PdIn2F5 (space group P4/mmm, tetragonal), -1% biaxial strain in the (001) plane by DFT (PBEsol) => volume 18.0 Å³/atom
Sr3Pb2O7 (space group I4/mmm) by DFT (PBEsol) => volume 15.6 Å³/atom